First-principles data

With PBEsol, we obtain for Ti4Ni3PtGe4 (space group P-43m) a mean electron effective mass of 0.78 electron masses.
Calculations on Ga3 In1 S4 (space group Cm) with rev-vdW-DF2 yield a mean electron effective mass of 0.17 electron masses.
With PBEsol, we obtain for Os2 S1 Sb2 Te1 (space group P-1) a mean electron effective mass of 0.50 electron masses.
Calculations on Be1 Hg1 S2 (space group R3m) with PBEsol yield a mean electron effective mass of 0.14 electron masses.
Calculations on C₁₄N₂H₆SeS (space group P1) with optB88-vdW yield a mean electron effective mass of 0.46 electron masses.
Calculations on Li2 Mg1 Se4 Zr1 (space group P2/m) with HSE06 yield a mean electron effective mass of 0.42 electron masses.
Calculations on Ba2 Ge1 O2 Te2 (space group P2₁/m) with r²SCAN yield a mean electron effective mass of 0.24 electron masses.
With r²SCAN, we obtain for Ag1 Ba1 Cu1 O2 (space group C2/c) a mean electron effective mass of 1.29 electron masses.
With r²SCAN, we obtain for a sheet of WTe2 (space group P-6m2) (1 layer) a mean electron effective mass of 0.30 electron masses.
Calculations on an ultrathin sheet of silicon monoselenide (SiSe) (space group Cmc2₁) (1 layer) with vdW-DF-cx yield a mean electron effective mass of 0.60 electron masses.
Calculations on Ba3 O2 S3 Si1 (space group Cmm2) with PBEsol+D4 yield a mean electron effective mass of 0.90 electron masses.
With r2SCAN+rVV10, we obtain for I2 O4 Pb3 Te1 (space group Amm2) a mean electron effective mass of 0.39 electron masses.